DD-PBE0 on HSE06 geometries gives a carbon–yttrium defect pair (CAl–YAl) in corundum (Al2O3) (charge +2, spin 1/2, about C1 symmetry, nucleus: Al with 6 O at 1.82 to 2.00 Å, 1.82 Å from the atom with the most spin) a ²⁷Al nuclear quadrupole coupling constant (NQCC) of -4.13 MHz and a local spin population from Voronoi analysis of -0.009 electrons.
r2SCAN on HSE06 geometries gives a silicon–nitrogen defect pair (Si_Al–N_i) in wurtzite AlN (charge +1, spin 1/2, about Cs symmetry, nucleus: Al with 5 N at 1.85 to 2.20 Å, 2.2 Å from the atom with the most spin, mean of 2 alike) a ²⁷Al nuclear quadrupole coupling constant (NQCC) of 11.9 MHz and a local spin population from Voronoi analysis of 0.017 electrons.